crystal  space group  case  method  isotropic part of the beryllium-9 hyperfine coupling tensor [MHz]  ⁹Be anisotropic hyperfine parameter b (A∥ = a + 2b) [MHz]  beryllium-9 nuclear quadrupole coupling constant (NQCC) [MHz]  EFG asymmetry (Vxx − Vyy)/Vzz  ∫(ρ↑ − ρ↓) dV over the atom's Voronoi cell [electrons]  Np↑ − Np↓ in the atom's PAW sphere [electrons]
wurtzite AlN  P63mc  Be on Al's site next to a vacancy of N, charge -1, spin 1/2, about Cs symmetry, nucleus: Be with 3 N at 1.71 to 1.72 Å, part of the defect, 3.39 Å from the atom with the most spin  HSE06  0.34  -0.18  1.93  0.05  0.007  -0.001